DFT results

Task: estimate the r²SCAN result for Sc17Mo3TcO35F (P1).
Answer: bulk modulus 179 GPa

Task: estimate the r²SCAN result for ScAg3 (I4/mmm).
Answer: bulk modulus 99 GPa

Task: estimate the r²SCAN+rVV10 result for Ba₂In₅As₅ (Pnma, no. 62).
Answer: bulk modulus 47 GPa

Q: What does r²SCAN+rVV10 give for Tl₄SrTeSe₂ (I4/mcm, no. 140)?
A: The bulk modulus is 33 GPa.

Q: What does r²SCAN give for LiPtSb₂ (P3̄m1, no. 164)?
A: The bulk modulus is 51 GPa.

Q: What does r²SCAN give for Tm3YS6 (R3)?
A: The bulk modulus is 81 GPa.

Q: What does r²SCAN give for BaTb₂Rh₃Ir₃ (P3̄m1, no. 164)?
A: The bulk modulus is 156 GPa.

Q: What does r²SCAN give for V₁₅IrB₁₆ (Pmm2, no. 25)?
A: The bulk modulus is 291 GPa.

Task: estimate the r²SCAN result for Th₃Bi (P4/nmm, no. 129).
Answer: bulk modulus 60 GPa

Q: What does PBEsol give for LiTi₂Ir (P4/nmm, no. 129)?
A: The bulk modulus is 65 GPa.

Task: estimate the r²SCAN result for Co₃SeS₅ (P2₁, no. 4).
Answer: bulk modulus 112 GPa

Q: What does r²SCAN give for CaTh(PO₄)₂ (Pc, no. 7)?
A: The bulk modulus is 112 GPa.